crystal; symmetry; theory; remark; result
rhombohedral AlYO3; #155; r²SCAN+rVV10; -; theoretical minimum direct energy gap 4.975 eV
monoclinic Cs4P2S5; #8; DFT-PBEsol; doubtful; hole effective mass (harmonic mean over directions) 3.220 m0